Computed values

| Formula | Symmetry | System | Theory | Remark | Result |
|---|---|---|---|---|---|
| tungsten molybdenum sulfide (W3MoS8) | Pmm2 | biaxial ε_∥ = -0.8%, (010) plane | GFN1-xTB (tight binding) | - | volume 16.9 Å³/atom |
| TlSbSTe | Pmm2 | - | DFT (LDA) | doubtful: it includes the strain energy of another functional's geometry | formation energy -0.10 eV/atom |